First-principles data

With r²SCAN, from the optical spectrum, we obtain for Ru3ThSi2 in P6/mmm, no. 191 a free-carrier plasma frequency ωp of 4.68 eV. With r²SCAN, from the optical spectrum, we obtain for OsCa2SiI in R3m, no. 160 (wavelength: 633, thickness: 10) a free-carrier plasma frequency ωp of 3.83 eV. Calculations on SrNaSbI2 in P4/nmm, no. 129 with r²SCAN, from the optical spectrum yield a free-carrier plasma frequency ωp of 3.78 eV. Calculations on Cu6BaP2 in P4/mmm, no. 123 with r²SCAN, from the optical spectrum yield a free-carrier plasma frequency ωp of 4.50 eV. With PBEsol, from the optical spectrum, we obtain for Mg17Ca2 in R-3m, no. 166 (wavelength: 350, thickness: 10) a free-carrier plasma frequency ωp of 4.36 eV. With PBEsol, from the optical spectrum, we obtain for Cd5Ca2Si in P4/mmm, no. 123 (wavelength: 532, thickness: 10) a free-carrier plasma frequency ωp of 6.03 eV. With r²SCAN+D3, from the optical spectrum, we obtain for BaN2 in P42/mnm a free-carrier plasma frequency ωp of 4.15 eV. With PBEsol, from the optical spectrum, we obtain for Pd4HfMg3 in Im-3m, no. 229 (wavelength: 633, thickness: 10) a free-carrier plasma frequency ωp of 5.59 eV. Calculations on LuOs2Si2 in I4/mmm with r²SCAN, from the optical spectrum yield a free-carrier plasma frequency ωp of 4.74 eV. Calculations on InPt2Sc in Fm-3m, no. 225 with r²SCAN, from the optical spectrum yield a free-carrier plasma frequency ωp of 6.45 eV. Calculations on hafnium silicon telluride (HfSiTe) in P4/nmm, no. 129 with r²SCAN+rVV10, from the optical spectrum yield a free-carrier plasma frequency ωp of 3.66 eV. Calculations on SnCuMg in P4/nmm, no. 129 (wavelength: 633, thickness: 10) with PBEsol, from the optical spectrum yield a free-carrier plasma frequency ωp of 6.13 eV.